{"compound": "In3Al2P3Sb2", "space_group": "Cm", "system": "neutral phosphorus-on-aluminum antisite defect (P_Al) (next to 4 Sb), pure-element reservoirs, 30-atom supercell", "method": "HSE", "remark": "doubtful: it includes the strain energy of another functional's geometry", "E_f [eV]": 2.3}